First-principles data

strontium calcium platinum germanide (Sr$_{2}$CaPt$_{4}$Ge$_{3}$) (space group P$\bar{4}$m2) was studied in DFT (r2SCAN), where its 450 nm reflectance equals 38 %, its 550 nm reflectance equals 45 %, its 633 nm reflectance equals 46 % and its 650 nm reflectance equals 48 %.
Within r²SCAN+rVV10, barium palladium bismuth antimonide (Ba$_{2}$Pd$_{4}$BiSb$_{3}$) (space group P$\bar{4}$m2) is found to have a mass per unit volume of 8.60 g/cm3.
Cu$_{6}$AuGa intermetallic (space group P$\bar{6}$m2) was studied in DFT (r2SCAN) (remark: metallic, and in good metals electrons carry most of the heat), where its K/G equals 3.18, its longitudinal acoustic velocity equals 4.55 km/s, its transverse sound velocity equals 2.14 km/s, its average elastic wave velocity v$_{m}$ equals 2.41 km/s, its Θ$_{D}$ equals 308 K and its minimum lattice thermal conductivity κ$_{min}$ equals 0.90 W m-1 K-1.
Within DFT (r2SCAN), zirconium cobalt germanide (Zr$_{4}$Co$_{4}$Ge$_{7}$) (space group I4/mmm) is found to have an average volume per atom of 15.1 Å³ per atom.
Zr$_{8}$Co$_{2}$Pt intermetallic (space group C2/m) was studied in DFT (r2SCAN), where its Zr–Co nearest-neighbor distance equals 2.38 Å and its Zr–Pt nearest-neighbor distance equals 2.79 Å.
Within DFT (r2SCAN), VGaAl (space group Cmmm) is found to have a formation enthalpy of -0.22 eV atom⁻¹.
Ba$_{4}$Al$_{3}$Sn intermetallic (space group Pmm2) was studied in DFT (r2SCAN), where its net magnetic moment μ equals 0.23 μ_B/atom.
Sr$_{3}$Pd$_{2}$In$_{9}$ intermetallic (space group Immm) was studied in DFT (r2SCAN), where its mean Bader atomic volume of strontium equals 20.2 Å^3, its mean Bader atomic volume of palladium equals 24.4 Å^3 and its mean Bader atomic volume of indium equals 27.5 Å^3.
YNi2Ge3 (space group I4/mmm) was studied in DFT (r2SCAN), where its C11 equals 212 GPa, its C12 equals 37.4 GPa, its C13 equals 101 GPa, its C33 equals 207 GPa, its C44 equals 68.9 GPa and its C66 equals 48.8 GPa.
erbium sulfide (Er$_{2}$S$_{3}$) (space group Pnma) was studied in DFT (r2SCAN), where its formation enthalpy equals -2.38 eV atom⁻¹.
strontium rhodium germanide (SrRhGe$_{2}$) (space group Cmcm) was studied in DFT (r2SCAN), where its Sr 4d contribution to N(E$_{F}$) in states per eV per Sr atom equals 0.36, its Rh 4d contribution to N(E$_{F}$) in states per eV per Rh atom equals 0.48, its Ge 4s contribution to N(E$_{F}$) in states per eV per Ge atom equals 0.046 and its Ge 4p contribution to N(E$_{F}$) in states per eV per Ge atom equals 0.39.
Within DFT (r2SCAN), Nb$_{5}$Ga$_{2}$Al intermetallic (space group I4/mcm) is found to have a mean Bader atomic volume of niobium of 17.4 Å^3, a mean Bader atomic volume of gallium of 16.8 Å^3 and a mean Bader atomic volume of aluminum of 16.0 Å^3.
yttrium indium silicide (Y$_{2}$In$_{3}$Si) (space group Pmm2) was studied in DFT (r2SCAN), where its formation enthalpy equals -0.46 eV atom⁻¹.
Within r²SCAN+rVV10, C$_{4}$H$_{12}$Cl$_{4}$S$_{2}$Zr (space group Cc) is found to have an electron band mass of 18.00 mₑ.
La3Ga4Ge4 (space group Immm) was studied in DFT (r2SCAN), where its lightness (L*) equals 80, its CIELAB red-green coordinate a* equals 0.00, its yellowness (b*) equals 5 and its CIELAB chroma C* equals 5.
Ba$_{8}$RhP$_{3}$Br$_{4}$ (space group R$\bar{3}$m) was studied in hybrid DFT (HSE06), where its calculated electronic band gap E$_{g}$ with SOC included equals 1.90 eV.
Within r²SCAN shifted to the HSE06 gap+SOC, BiAlTeCl$_{4}$ (space group I$\bar{4}$) is found to have a calculated absorption edge offset above E$_{g}$ of 0.78 eV, a photon energy hν at the 10 per micron onset of direct absorption of 2.87 eV, an α$_{dir}$(589 nm) of 0.024 per μm and an ideal PCE at 0.5 μm absorber thickness (direct transitions only) of 12.2 %.
AuAl intermetallic (space group P2$_{1}$/m) was studied in DFT (r2SCAN), where its C44 equals 51.2 GPa, its C55 equals 37.7 GPa, its C66 equals 85.5 GPa, its C15 equals -14.6 GPa, its C25 equals -11.8 GPa and its C35 equals 9.0 GPa.
Within r²SCAN+SOC, monoclinic U$_{3}$PdNa$_{4}$N$_{8}$ (space group C2/m) is found to have a spin-splitting energy ΔE (VB) of 0.00 meV, a valence-band spin-splitting constant of 0.00 eV Å, a spin splitting Δ$_{CB}$ of 0.00 meV and a spin-splitting coefficient α for conduction electrons of 0.00 eV Å.
Cs$_{2}$MnI$_{2}$Cl$_{2}$ (space group C2/m) was studied in r²SCAN+U+rVV10, where its formation enthalpy equals -1.69 eV atom⁻¹.
Within DFT (r2SCAN), rubidium iridium oxide (Rb$_{5}$IrO$_{6}$) (space group C2/m) is found to have a magnetisation μ$_{0M}$ of 0.10 T and a spin polarisation P(E$_{F}$) of 100 %.
strontium calcium bismuth oxide (Sr$_{2}$CaBiO$_{6}$) (space group C2/m) was studied in DFT (r2SCAN), where its avg. Bader charge (Sr) equals 1.63 e, its avg. Bader charge (Ca) equals 1.58 e, its avg. Bader charge (Bi) equals 2.61 e and its avg. Bader charge (O) equals -1.24 e.
LiNb$_{2}$OTe$_{4}$Cl$_{10}$ (space group P1) was studied in r²SCAN+rVV10, where its DOS at the Fermi level (SOC included) equals 0.30 per eV per atom.
K2ThNpO6 (space group Fm-3m) was studied in DFT (r2SCAN), where its net magnetic moment μ equals 0.00 μ_B/atom.